Computed values

HfZr3Ti3In [P3m1, no. 156] (SL with (m, n) = (2, 2)) was studied in DFT (r2SCAN), where its energy of formation equals -0.04 eV/atom.
Within DFT-LDA, an isolated sheet of HfSSe (bilayer, one layer rotated by 180°, Se directly above Hf) is found to have an electron affinity of 5.34 eV.
Co6Al5Ge [Cmmm, no. 65] was studied in DFT (r2SCAN), where its net moment equals 0.20 μB/atom.
Within HLE17, TiAlB4 [P6/mmm] (1 + 1 superlattice) is found to have a density of states within about 0.4 eV of the Fermi level of 0.263 states/eV per atom.
LaSc3P4 [Cmmm, no. 65] was studied in DFT (r2SCAN), where its density of states within about 0.4 eV of the Fermi level equals 0.113 states/eV per atom.
Within DFT (r2SCAN), CsGdSeS [P2/c, no. 13] (SL with (m, n) = (2, 2)) is found to have a net moment of 1.75 μB/atom.
Within HISS, an isolated sheet of CrSCl (bilayer, 0° twist, Cl atop Cr) is found to have a net moment of 1.00 μB/atom.
Within hybrid DFT (HSE06), ordered CaGe0.5Si0.5N2 [I-4, no. 82] is found to have a mean electron mass of 0.34 m_e.
Within TPSSh, Cs2KCu3AsP [R3m, no. 160] is found to have a calculated band gap of 1.97 eV.
Mg4SSe3 [I-42m] was studied in DFT (r2SCAN) (remark: doubtful), where its hole mass (harmonic mean over directions) equals 0.618 m_e.
Within PET-OMat-S+D3(BJ) (machine-learned potential), Y2CSe [R3m] is found to have an elastic constant C44 of 53.78 GPa, a highest zone-centre vibration of the computed cell of 453.8 cm⁻¹, a Poisson's ratio (Hill average) of 0.238, a longitudinal speed of sound in a polycrystal of 5.667 km/s, a transverse speed of sound in a polycrystal of 3.323 km/s and an elastic Debye temperature of 406.0 K.
Within HSE06+BSE, CsBrCl2 [R-3m, no. 166] is found to have a binding energy of the lowest direct exciton of 2.727 eV and an energy of the lowest bright exciton of 3.252 eV.